Computed values

r²SCAN predicts that ZnAl2GeN4 (I-42m, No. 121) has a first-neighbor distance r(Ge–N) of 1.86 Å, a first-neighbor distance r(Al–N) of 1.89 Å and a first-neighbor distance r(Zn–N) of 2.03 Å.
r2SCAN+rVV10 predicts that C4H5CdN3O6 (P2_1/c, No. 14) has a first-neighbor distance r(O–H) of 0.97 Å, a first-neighbor distance r(N–H) of 1.04 Å, a first-neighbor distance r(C–O) of 1.24 Å, a first-neighbor distance r(C–N) of 1.33 Å and a first-neighbor distance r(Cd–O) of 2.25 Å.
r2SCAN+rVV10 gives BaSrZn (P4/nmm, No. 129) a first-neighbor distance r(Sr–Zn) of 3.35 Å and a first-neighbor distance r(Ba–Zn) of 3.46 Å.
r2SCAN+rVV10 gives Ba3InP3 (Pnma, No. 62) a first-neighbor distance r(In–P) of 2.57 Å and a first-neighbor distance r(Ba–P) of 3.15 Å.
r²SCAN gives GeVO2 (R-3m, No. 166) a first-neighbor distance r(V–O) of 2.00 Å and a first-neighbor distance r(Ge–O) of 2.13 Å.
r²SCAN predicts that Y2GeO5 (C2/c) has a first-neighbor distance r(Ge–O) of 1.73 Å and a first-neighbor distance r(Y–O) of 2.20 Å.
r²SCAN gives Pt5CdAs (P4/mmm) a first-neighbor distance r(Pt–As) of 2.52 Å and a first-neighbor distance r(Pt–Cd) of 2.81 Å.
r2SCAN+U predicts that Co4B6O13 (I-43m, No. 217) has a first-neighbor distance r(B–O) of 1.47 Å and a first-neighbor distance r(Co–O) of 1.98 Å.
r2SCAN+rVV10 gives Ra(NH3)2(BH4)2 (Pnc2, No. 30) a first-neighbor distance r(N–H) of 1.02 Å, a first-neighbor distance r(B–H) of 1.22 Å and a first-neighbor distance r(Ra–H) of 2.84 Å.
r2SCAN+rVV10 predicts that Ag2CdSiTe4 (I-42m, No. 121) has a first-neighbor distance r(Si–Te) of 2.53 Å, a first-neighbor distance r(Ag–Te) of 2.75 Å and a first-neighbor distance r(Cd–Te) of 2.86 Å.
r2SCAN+U predicts that TiTa2O6 (C2/m) has a first-neighbor distance r(Ta–O) of 1.91 Å and a first-neighbor distance r(Ti–O) of 1.98 Å.
r²SCAN predicts that Ho2ReC2 (Pnma) has a first-neighbor distance r(Re–C) of 1.91 Å and a first-neighbor distance r(Ho–C) of 2.47 Å.
r²SCAN gives EuPd2P2 (I4/mmm) a P–P nearest-neighbor distance of 2.21 Å, a first-neighbor distance r(Pd–P) of 2.49 Å and a first-neighbor distance r(Eu–P) of 3.15 Å.
r2SCAN+rVV10 gives C8H8O2 (P2_1/c, No. 14) a first-neighbor distance r(H–O) of 0.99 Å, a first-neighbor distance r(C–H) of 1.08 Å, a first-neighbor distance r(C–O) of 1.23 Å and a C–C nearest-neighbor distance of 1.38 Å.
r²SCAN predicts that CuCdAlS3 (Cm, No. 8) has a first-neighbor distance r(Al–S) of 2.22 Å, a first-neighbor distance r(Cu–S) of 2.28 Å and a first-neighbor distance r(Cd–S) of 2.51 Å.
r2SCAN+rVV10 predicts that orthorhombic SiSe2 (Ibam) has a first-neighbor distance r(Si–Se) of 2.28 Å.
r2SCAN+rVV10 gives AgCr2Te4 (Fd-3m) a first-neighbor distance r(Ag–Te) of 2.71 Å and a first-neighbor distance r(Cr–Te) of 2.73 Å.
r²SCAN gives Y2OS2 (P2_1/c, No. 14) a first-neighbor distance r(Y–O) of 2.25 Å and a first-neighbor distance r(Y–S) of 2.74 Å.
r²SCAN gives Pb2O3 (P2_1/c, No. 14) a first-neighbor distance r(Pb–O) of 2.11 Å.
r²SCAN predicts that Sr4Fe3RuO12 (P4/mmm) has a first-neighbor distance r(Fe–O) of 1.87 Å, a first-neighbor distance r(Ru–O) of 1.92 Å and a first-neighbor distance r(Sr–O) of 2.70 Å.
r2SCAN+rVV10 gives 1T-SnSe2 (P-3m1) a first-neighbor distance r(Sn–Se) of 2.71 Å.
r2SCAN+rVV10 predicts that PdCrSe4 (C2/m) has a first-neighbor distance r(Cr–Se) of 2.49 Å and a first-neighbor distance r(Pd–Se) of 2.51 Å.
r2SCAN+rVV10 predicts that YbBiCl6 (C2, No. 5) has a first-neighbor distance r(Yb–Cl) of 2.60 Å and a first-neighbor distance r(Bi–Cl) of 2.71 Å.
r2SCAN+rVV10 gives HgAu2S2 (C2/m, No. 12) a first-neighbor distance r(Au–S) of 2.30 Å and a first-neighbor distance r(Hg–S) of 2.37 Å.
r²SCAN predicts that V2P (Pnma, No. 62) has a first-neighbor distance r(V–P) of 2.32 Å.
r2SCAN+rVV10 gives CuTa4S8 (P-1, No. 2) a first-neighbor distance r(Cu–S) of 2.18 Å and a first-neighbor distance r(Ta–S) of 2.44 Å.
r2SCAN+rVV10 gives AgSbI (P-1, No. 2) a first-neighbor distance r(Ag–Sb) of 2.77 Å and a first-neighbor distance r(Ag–I) of 2.80 Å.
r²SCAN gives MgGe2O5 (P-1, No. 2) a first-neighbor distance r(Ge–O) of 1.75 Å and a first-neighbor distance r(Mg–O) of 2.02 Å.
r2SCAN+rVV10 gives Mg3ZnCl8 (R-3m) a first-neighbor distance r(Zn–Cl) of 2.47 Å and a first-neighbor distance r(Mg–Cl) of 2.49 Å.
r2SCAN+rVV10 predicts that AsSeBr (P21/m) has a first-neighbor distance r(As–Se) of 2.49 Å and a first-neighbor distance r(As–Br) of 2.83 Å.
r²SCAN predicts that MgZn3O4 (Cm) has a first-neighbor distance r(Mg–O) of 1.96 Å and a first-neighbor distance r(Zn–O) of 1.96 Å.
r²SCAN gives Cr2P (P-62m, No. 189) a first-neighbor distance r(Cr–P) of 2.36 Å.